Computed values

Compound & Symmetry & System & Functional & Remark & Result & experiment \\
\hline
O5 Sb1 Ta1 & Pm & - & DFT (PBEsol) & without LO-TO splitting & highest optical phonon frequency at Γ 870 cm^-1 & - \\
Cd3 P1 Sb1 & Pmm2 & - & DFT (PBE) & - & volume 28.0 Å³ per atom & - \\
BaPbHfZrO6 & Pmmm & - & DFT (PBE) & doubtful & hole effective mass m_h* harmonically averaged over directions 1.656 m₀ & - \\
Al3 As1 Ga3 P5 & P1 & +1.5% shear strain between [100] and [001] & RPBE & - & computed E_gap 1.55 eV & - \\
Cd1 Ge1 Mg1 O6 W1 & R3 & - & mBJ & - & hole effective mass m_h* harmonically averaged over directions 1.812 m₀ & - \\
zirconium monochloride (ZrCl) & - & two-dimensional crystal, +0.8% biaxial strain in its plane & r2SCAN meta-GGA & doubtful & work function 3.70 eV & - \\
Co1 Mo1 S2 Se2 & - & two-dimensional crystal, +3% uniaxial strain in its plane, at right angles to a shortest lattice vector & DFT (PBE) & - & magnetic moment per atom 0.16 μB per atom & - \\
Ta2TiVC4 & P2/m & - & MACE-MPA-0 (machine-learned potential) & - & volume 10.4 Å³ per atom & - \\
Al1 Co1 & Pm-3m & on the lattice of TiCo & DFT (PBEsol) & - & average nearest-neighbor distance ⟨d_NN⟩ 2.548 Å; mean Al-site bond distance (CN = 8) 2.548 Å & - \\
Nb1 O8 Ta1 Y2 & P-4m2 & -1% biaxial strain in the (100) plane & DFT (PBEsol) & - & unit-cell edge length c 10.86 Å; calculated density 5.588 g/cm³; average nearest-neighbor distance ⟨d_NN⟩ 2.000 Å; min. O–1NN distance 1.945 Å; first-shell O bond distance (max.) 2.140 Å; relative change in the (100) interplanar spacing 0.662 % & - \\
C2 Si1 Ta2 Ti1 & I4mm & - & MACE-MPA-0 (machine-learned potential) & - & minimum optical phonon frequency ω_min at the Γ point (imaginary modes negative) 71.38 cm^-1 & - \\
Al2 Ga1 In1 N12 Sc8 & P-1 & -4.5% biaxial strain in the (001) plane & r2SCAN meta-GGA & doubtful & static relative permittivity 34.8 & - \\
ordered Al0.5Ga0.5As & F-43m & - & MACE-MPA-0 (machine-learned potential) & - & total-energy difference E − E(ordered P-4m2) 0.797 meV per atom & - \\
GeSi3O8 & P-4 & +1.6% biaxial strain in the (001) plane & rigid-ion Morse (force field) & doubtful & volume 18.1 Å³ per atom & - \\
GeSi3C3Sn & Cm & +1.5% biaxial strain in the (001) plane & DFT (PBEsol) & - & computed E_gap 0.00 eV & - \\
fluorite titania & - & - & DFT (PBE) & - & minimum optical phonon frequency ω_min at the Γ point (imaginary modes negative) -84.80 cm^-1 & - \\
Janus SnSSe & P3m1 & - & DFT-LDA & - & c13 19.44 GPa; c33 31.95 GPa; c44 11.37 GPa; Voigt-Reuss-Hill Poisson ratio ν_VRH 0.261 & - \\
hafnia (HfO2) & C2/m & - & mBJ & - & computed E_gap 6.41 eV & HfO2 (phase not stated): band gap = 5.8 eV \\
zinc-blende ZnS & F-43m & -2% uniaxial strain along [111] & DFT-LDA & - & computed lowest direct band-gap energy E_dir 2.061 eV & unstrained ZnS (cubic, F-43m): band gap = 3.68 eV (298 K) \\
Hg1 Mg2 Se1 Te2 & P3m1 & - & SevenNet-0 (machine-learned potential) & - & E_form -0.72 eV/atom & - \\
ordered Zr0.5Ti0.5Ge & Pmmn & - & DFT (PBEsol) & - & lattice parameter a 3.785 Å; length of lattice vector b 7.466 Å; unit-cell edge length c 4.862 Å; calculated density 6.873 g/cm³; average nearest-neighbor distance ⟨d_NN⟩ 2.645 Å; min. Ge–1NN distance 2.614 Å & - \\
Al2 C4 Hf3 Nb3 & P3m1 & at 8 GPa & r2SCAN meta-GGA & - & change in cell volume -3.870 % & - \\
Ge2 O5 Sc2 & P-3m1 & - & DFT-LDA & - & electron effective mass m* 0.63 m₀ & - \\
Al3 Ni1 W1 & I4mm & at 7.5 GPa & DFT (PBE) & - & change in cell volume -4.542 % & - \\